DFT results

| formula | symmetry | case | functional | electron band mass [m₀] |
|---|---|---|---|---|
| AgRbMg₂F₆ | P4/mmm | superlattice period 2 + 2 | WC | 0.74 |